DFT results

Within rVV10, Pt3Sn2S2Se8 in P3m1, no. 156 is found to have a density of electronic states g(E) within roughly 0.4 eV on either side of the Fermi level of 0.218 states/eV per atom.
Within vdW-DF2, FeNaO6I (11-20) in P312, no. 149 (7.5 Å film) is found to have a net magnetization of 0.22 Bohr magnetons per atom.
Within r2SCAN, AgNbHf2 in P4/mmm, no. 123 is found to have an a of 3.383 angstrom and a unit-cell edge length c of 6.897 angstrom.
Within HSE06, a neutral vacancy on the Ca sublattice (site 1 of 3) in VCa5O6 in C2/m, no. 12 (36-atom cell, from the pure elements) (remark: not the ground state; doubtful: it includes the strain energy of another functional's geometry) is found to have an E_f of 3.36 eV.
Al3Ca2 (100) in Fdd2, no. 43 (5.1 Å film) was studied in r²SCAN+D4, where its density of electronic states g(E) within roughly 0.2 eV on either side of the Fermi level equals 0.475 states/eV per atom.
Within HISS, the (10-10) surface of La6GaSb2 in P-62m (22.1 Å film) is found to have a WF of 2.91 eV.
Within PBEsol, a neutral Fe vacancy (site 4 of 4) in Sc3TiFe8 in R3m (36-atom cell, from the pure elements) (remark: doubtful) is found to have an E_f of 2.63 eV.
K2AgAuS2 in C2/m was studied in optB86b-vdW, where its directionally averaged hole effective mass (harmonic mean) equals 0.992 mₑ.